A15 SnNb3, beryllium dopant on a tin site, substituted fraction x = 1/8 by DFT (LDA) => near-Fermi-level density of states (DOS, window half-width ≈ 0.4 eV) 1.177 states/eV per atom